Formula, Method, Energy from the start [eV]
"Si: the Si(001) surface with 1 Cl, 1 F and 2 H added, structure 48e024", PBEsol, -2.58